Calculated properties

r2SCAN meta-GGA run on amorphous In-Ga-Zn oxide (In:Ga:Zn = 3:2:1), In atom (bonded to 6 O; 3.80 Å from the defect) at an O vacancy holding one H (charge +1; as H on metal; the missing O was bonded to 1 In, 1 Ga and 1 Zn; nearest metals Ga at 1.7 Å, In at 2.0 Å, Zn at 3.2 Å, Ga at 3.2 Å and In at 3.7 Å) (remark: not checked against measurements; a learned potential made the glass; includes a lasting rearrangement of the glass; without the cell's charged background, about 0.2 eV higher per unit of positive charge; with the core hole its sign may differ) finished: initial-state In 1s core-level binding energy shift relative to the In average in the defect-free film = 0.15 eV, initial-state In 1s core-level shift (CLS) from the same atom's binding energy in the pristine structure = 0.12 eV
r2SCAN meta-GGA run on one additional Br atom incorporated in an amorphous Ti35Si22N43 matrix, energetically preferred site at half saturation, equilibrated with an ideal Br2 gas reservoir, averaged over cells (remark: not checked against measurements; a site's energy may be too low, if the glass itself settled; a most stable site has a host atom moved to another place, and a lower one may have been missed; the glass itself settled at a site, which makes this unsure; a learned potential made the glass) finished: log₁₀[p_gas(25 °C)/bar] = -24.9, log₁₀[p_gas(100 °C)/bar] = -18.0, log₁₀[p_gas(400 °C)/bar] = -5.9
DFT (PBEsol) run on Mn substituting for Ti at the (113) twin boundary in C54 TiSi2, 1.4 solute atoms per nm², with a the shortest axis and c the longest (remark: the functionals differ on the solute's moment) finished: m_Mn, magnetic moment of the Mn solute = 0.00 μB
rev-vdW-DF2 run on substitutional Ag impurity at a lattice site 2.5 Å beneath the (111) surface of Mo (remark: this method missed its lab check on pure metals) finished: substitutional energy of Ag at the Mo site (μ_Ag and μ_Mo from the pure solids) = 2.22 eV, energy of segregation from the corresponding site 5.2 Å deep to this site (negative if favorable) = 0.06 eV
LAK on r²SCAN geometries run on non-crystalline Ga2O3, O atom (bonded to 3 Ga at 1.82 to 2.00 Å) (the higher in coupling of 2 such), quenched, defect-free, sample ID 7 (remark: such values missed their lab check; a learned potential made the glass) finished: oxygen-17 quadrupolar coupling C_Q = 6.28 MHz
r²SCAN+rVV10//rev-vdW-DF2 run on BH2 adsorbate on Rh(111) with a preadsorbed Me-amd density of 2.5 nm⁻², 1.57 nm² cell, Me-amd: N,N'-dimethylacetamidinate (remark: the same calculation in rev-vdW-DF2 missed its lab check on clean surfaces; the slab's lower magnetic state isn't used) finished: E_form using BH3 gas and H2 gas as references = -2.51 eV
HSE06 ΔSCF on r²SCAN geometries run on amorphous InGaZnO4 quenched at 270 K/ps, Zn atom (with a share of the trapped electrons; neighbours O at 2.01, 2.02 and 2.26 Å; nearest metal Zn at 2.84 Å; 1.58 Å from the defect) at an O vacancy with one H 2.3 Å away (charge -1; as H on metal; the missing O was bonded to 2 In and 2 Zn; the metals nearest to the vacant site are Zn at 1.6 Å, In at 1.8 Å, Zn at 1.9 Å, In at 2.3 Å and Ga at 3.4 Å) (remark: not checked against measurements; a learned potential made the glass; it may ionize in a larger cell; metals trap two of the electrons, and in HSE06 such forms are almost never as stable as charge +1; without the cell's charged background, about 0.2 eV higher per unit of positive charge) finished: zinc 2p core-level binding energy minus its mean value in the film without defects = -0.01 eV
r2SCAN meta-GGA run on Os2Al3 (space group No. 139), freestanding (110) thin film (t = 0.44 nm), conduction along [1-1-1] at 300 K, 2 atomic planes thick (remark: not checked against measurements) finished: ballistic electrical conductance per unit transverse length = 2.14 G₀/nm, area-specific ballistic conductance G_bal/A = 0.378 ×10¹⁵ S/m², area-normalized ballistic conductance relative to bulk = 1.26, conductivity ratio σ/σ_bulk assuming equal, constant relaxation times = 0.871
LAK on r²SCAN geometries run on Mg-doped SiGe (F-43m, 7.3×10²⁰ cm⁻³, 3.12% of Si sites substituted), neutral dopants arranged periodically in an ordered alloy, fixed undoped r2SCAN cell, without spin-orbit interaction (remark: not checked against measurements; its carriers are neither clearly free nor bound) finished: energy of the L valley above the CBM (undoped) = 0.451 eV, doping-induced shift of the L valley relative to the conduction band edge = 0.019 eV
HSE06 hybrid DFT run on diamond (C), vacancy–nitrogen complex (V(C)–N(C)), in the lowest-energy configuration along its migration path (remark: a rival form or path lies close; the same calculation in r2SCAN missed its lab check) finished: charge-state -1 relaxation volume, Fermi level pinned to the valence band edge = -0.1 Å^3, Ω_rel for q = -1 with EF at the conduction-band minimum = -0.9 Å^3
ωB97X-D3(BJ) run on gas-phase reaction GeH4 + (CH3)2NNH2 → GeH3NHN(CH3)2 + H2 finished: ΔrS(298 K, 1 bar) = -23.1 J/(mol K), ZPE contribution to the enthalpy of reaction = -17.9 kJ mol⁻¹
LAK run on Ti on Hf's site in a stack of monoclinic HfO2(010) between Mo(110) electrodes, interface 1, 2.6 Å from the electrode's outermost plane, site bonded to 1 Mo and 5 O, 9.4×10¹³ /cm² (remark: one site in one model; not checked against measurements) finished: E_f(EF = EF,electrode) relative to hcp Ti and hcp Hf = 0.69 eV